Calculated properties

Formula; Symmetry; Theory; Remark; E_f [eV atom⁻¹]
NTaW; P3m1, No. 156; PET-OMAD-S (machine-learned potential); -; -0.53
Er4Co3Ga8Sn8; P4/mmm; PBE; -; -0.30
Ga3O6Sc; R-3, No. 148; PBE; doubtful: it includes the strain energy of another functional's geometry; -2.20
GeHf2O8Zr; P2/m, No. 10; LDA; doubtful: it includes the strain energy of another functional's geometry; -3.32